Simulation summary

LDA run on GePt₂Si, film, in (100) orientation,, roughly 7 angstroms thick, using the ordered phase's crystallographic axes, outermost germanium atoms replaced by tin finished: density of states within about 0.2 eV of the Fermi energy = 0.388 states/eV per atom
PBE run on rhombohedral NiSi₄Ti(11-20) surface (space group R-3m), film thickness 3.7 Å finished: density of states within about 0.2 eV of the Fermi energy = 0.510 states/eV per atom
PBE run on B20 ruthenium monosilicide, neutral silicon-on-ruthenium antisite (SiRu), supercell of 32 atoms finished: mean radial displacement of the defect's first coordination shell (positive outward) = -0.005 Å, displacement d_max of the most displaced host atom = 0.202 Å
r2SCAN run on monoclinic AlAs₆Ga₅ (space group Cm) finished: me* = 0.05 m_0